DFT results

Zr2AgAs4 (No. 115) by OFR2 → heat of formation -0.73 eV per atom
MnCo4Ga3 (No. 166), -3.6% biaxial strain in the (0001) plane by HISS (remark: doubtful) → strain energy per atom 25.16 meV/atom, ⟨σ_∥⟩ (tension positive) -9.096 GPa
Cs2HfCl4Br2 (No. 12) by PET-OMAD-S (machine-learned potential) → Voigt–Reuss–Hill shear modulus 5.47 GPa, Young's modulus (Voigt–Reuss–Hill average) 14.19 GPa, VRH Poisson's ratio 0.297, polycrystalline P-wave velocity 2.087 km/s, transverse sound velocity v_t of the polycrystalline aggregate 1.122 km/s, elastic-constant Debye temperature T_D 117.9 K
LaPbS2Cl (No. 11) by r2SCAN+rVV10 → atomic volume 33.0 Å³/atom
Na2SnF6 (sodium hexafluorostannate) (No. 162) by HSE06 → computed VBM–CBM gap 7.73 eV
Zr3Ir6Fe2Co (C2/m) by r2SCAN (remark: doubtful: it relaxed to a cell whose proportions differ from the given one's by over 8%) → total magnetic moment per atom 0.80 Bohr magnetons per atom
SrPtPdGa2 (I-4m2) by PBEsol (remark: doubtful) → intrinsic resistivity at 300 K 25.6 μΩ·cm
ordered K0.5Rb1.5PdH2 (No. 38), -2.4% uniaxial strain along [010], other dimensions held by MACE-MPA-0 (machine-learned potential) (remark: without LO-TO splitting) → highest Γ-point phonon frequency 1694 cm-1
NaGaSe2 (No. 122) by B1WC → atomic volume 25.7 Å³/atom
NbFePt2 (No. 123), on the lattice of NbZnPt2 by HSE06 → mean density of states in a window of roughly ±0.2 eV centred on E_F 0.528 states/eV per atom, spin polarization P close to the Fermi level 12.37 %, largest on-site spin moment 3.312 μ_B
VMo (P4/mmm), 3 + 3 superlattice by PBEsol → intrinsic resistivity at 300 K 9.9 μΩ·cm
LaAlTe2 (No. 6), -3.6% uniaxial strain along [001] by PBEsol → atomic volume 27.7 Å³/atom
Cu2CdSnSeTe3 (No. 8), +3% uniaxial strain along [010], other dimensions held by AM05 → mean density of states in a window of roughly ±0.2 eV centred on E_F 0.054 states/eV per atom
ordered K0.5Na0.5MgAs (No. 99) by PET-OMAD-S (machine-learned potential) → atomic volume 24.7 Å³/atom
LuSnO2 (No. 12) by optPBE-vdW → atomic volume 17.3 Å³/atom
HfSe (No. 187) by r2SCAN → cell parameter a 3.515 Å, unit-cell parameter c 3.614 Å, D_calc 11.06 g/cm³, avg. NN distance r_NN 2.717 Å, shortest Hf nearest-neighbor distance 2.717 Å